First-principles data

[HSE06 hybrid DFT] Li9BiSb2 (space group Immm): V/N = 17.7 Å^3/atom
[r2SCAN+SOC] In3Pd2 (space group P-3m1, No. 164), Pb incorporated on the In sublattice (6-fold site), on 1 of 18 sublattice sites (remark: doubtful: it includes the strain energy of another functional's geometry): substitution energy E_sub = 0.99 eV
[rVV10] InSb3S2Te4 (space group P1, No. 1), isolated sheet, layer count 1: average electron effective mass = 0.48 m_0
[HSE06 hybrid DFT] TiHf2Mg3N6, film, in (100) orientation,, slab thickness of about 13 Å, surface indexed in the ordered cell: calculated band-gap energy = 2.00 eV